DFT results

| crystal | symmetry | case | method | remark | result | measured |
|---|---|---|---|---|---|---|
| NbSTe | P3m1 | keeping the VSTe lattice | HSE06 | - | electronic DOS in a window of about ±0.2 eV centered on the Fermi energy 0.648 states/eV per atom | - |
| TiSi3C4 | Amm2 | - | PET-OMAD-S (machine-learned potential) | - | formation enthalpy -0.1 eV/atom | - |
| HfCu3S4 (hafnium copper sulfide) | P-43m | - | HSE06 | - | electronic DOS in a window of about ±0.2 eV centered on the Fermi energy 0.891 states/eV per atom | - |
| ZnAlAsS | R3m | -2.4% biaxial strain in the (0001) plane | WC | - | strain energy Es 11.71 meV atom⁻¹; average in-plane normal stress (+ tensile, − compressive) -3.743 GPa | - |
| Ti3P (titanium phosphide) | Pm-3n | - | optB88-vdW | - | electronic DOS in a window of about ±0.2 eV centered on the Fermi energy 1.480 states/eV per atom | - |
| In6P4SbAs | Cm | -1.5% isotropic strain within the (010) plane | r2SCAN | - | distance from antimony to the furthest atom in its first coordination sphere 2.751 Å; out-of-plane strain normal to (010) 1.079 % | - |
| Cu2CdSiSTe2Se | Cm | [100], [010] shear strain component = +3.6% | AM05 | - | calculated energy gap 0.3 eV | - |
| Cr2MoVN4 (chromium molybdenum vanadium nitride) | P3m1 | - | MACE-MPA-0 (machine-learned potential) | - | lowest zone-center optical phonon frequency (negative if imaginary) 123.0 cm-1 | - |
| V-Mo-Au compound V2MoAu | P4/mmm | - | TPSS | - | electronic DOS in a window of about ±0.2 eV centered on the Fermi energy 1.135 states/eV per atom; average Fermi velocity 2.619 10⁵ m/s | - |
| Cu2CrS4 | I-42m | - | LDA | doubtful: it includes the strain energy of another functional's geometry | formation enthalpy -0.5 eV/atom | - |
| Zr-V-Cu compound ZrVCu | Imma | keeping the ZrVIr lattice | BEEF-vdW | - | net magnetic moment μ 0.2 Bohr magnetons per atom | - |
| Cd3Sc3Sb3SeS2 | Cm | - | BEEF-vdW | - | electron band mass 0.22 m_e | - |
| CsRb2LuI6 (cesium rubidium lutetium iodide) | R3 | - | PBEsol+SOC | doubtful: it includes the strain energy of another functional's geometry | formation enthalpy -1.6 eV/atom | - |
| Ge3S5Se | Cm | - | r²SCAN+rVV10 | - | unit-cell edge length a 13.33 Å; length of lattice vector b 3.444 Å; c lattice constant 8.428 Å; theoretical density 4.136 g/cm3; average nearest-neighbor distance 2.413 Å; β angle of the conventional unit cell 108.5 ° | - |
| HfZr2TiO8 (hafnium zirconium titanium oxide) | I-42m | -1% isotropic strain within the (001) plane | r2SCAN | - | V/N 11 Å³/atom | - |
| HgBe3S3Se | R3m | -2% uniaxial strain along [11-20] | DD-r²SCANH | - | calculated energy gap 2.5 eV | - |
| Ag3As (silver arsenide) | Pmmn | - | HSE06 | - | formation enthalpy 0.1 eV/atom | - |
| In2LuAlS6 (indium lutetium aluminum sulfide) | R3 | - | optB88-vdW | - | electron band mass 0.21 m_e | - |
| Cu3Zn2Sb (copper zinc antimonide) | P-3m1 | - | HSE06 | - | formation enthalpy 0.0 eV/atom | - |
| In3Ga3Sb2P4 | Cm | +0.8% isotropic strain within the (001) plane | CHGNet 0.3.0+D3(BJ) (machine-learned potential) | without LO-TO splitting | ω_max(Γ) 276 cm-1 | - |
| Mg3Hg2Se5 (magnesium mercury selenide) | R3m | - | LDA | - | calculated smallest valence-to-conduction band gap at the same k-point 0.379 eV | - |
| Pb2GeSn | R-3m | - | PBEsol | - | electronic DOS in a window of about ±0.2 eV centered on the Fermi energy 0.210 states/eV per atom | - |
| K2HgSnSe4 (potassium mercury tin selenide) | I-42m | pressurized to 1 GPa | HSE06 | - | calculated energy gap 2.4 eV | K2HgSnSe4 (tetragonal) at ambient pressure: band gap = 2.01 eV |
| MnBeZn2O4 (manganese beryllium zinc oxide) | I-42m | uniaxially strained by -1.6% along [110] | r²SCAN+rVV10 | - | calculated energy gap 0.6 eV | - |
| Sr-Y-Au-Ga compound SrYAu2Ga2 | P-3m1 | - | r2SCAN | - | ρph(300 K) in the ab plane 25.59 uOhm cm; phonon contribution to the c-axis resistivity at 300 K 39.29 uOhm cm; λe-ph 0.387; 300 K electron mean free path 6.369 nm | - |
| BaPbCdO2Cl2 | Cm | - | SevenNet-l3i5 (machine-learned potential) | - | V/N 24 Å³/atom | - |
| Ta3Sn | Cmcm | - | LDA | - | electronic DOS in a window of about ±0.2 eV centered on the Fermi energy 0.870 states/eV per atom | - |
| Pt-Pd-Bi compound PtPd4Bi | C2/m | - | r2SCAN | - | V/N 16 Å³/atom | - |
| Ta3NbAs4Se4 | Pm | - | PBEsol | - | formation enthalpy -0.5 eV/atom | - |
| Al7P4As2Sb | R3m | - | PBEsol | doubtful: the gap is so narrow that the bands may be crossed or inverted | calculated energy gap 0.0 eV | - |
| Cd4Br5Cl3 | Pm | - | rVV10 | - | compression modulus 23 GPa | - |
| CaZnF5 (calcium zinc fluoride) | C2/c | - | PBEsol | - | formation enthalpy -2.6 eV/atom | - |